Computed values

crystal & symmetry & system & theory & result \\
\hline
TiCo$_2$As$_2$ & #164 & - & PBEsol+DMFT & largest paramagnetic-state d-shell local moment at long times 0.193 μB; largest instantaneous d-shell magnetic moment 1.620 μB; mass enhancement m*/m 1.342 \\
CrFe$_5$Al$_2$ & #139 & [001] axis strained uniaxially by -1.2% & PBEsol+DMFT & largest paramagnetic-state d-shell local moment at long times 1.948 μB; largest instantaneous d-shell magnetic moment 2.400 μB \\
NbIr & P4/mmm & -2.4% biaxial strain in the (100) plane & PBEsol+DMFT & largest paramagnetic-state d-shell local moment at long times 0.073 μB; largest instantaneous d-shell magnetic moment 1.711 μB; mass enhancement m*/m 1.073 \\
LuVNO & P4/mmm & +4.5% biaxial strain in the (001) plane, other dimensions held & PBEsol+DMFT & largest paramagnetic-state d-shell local moment at long times 2.849 μB; largest instantaneous d-shell magnetic moment 2.944 μB \\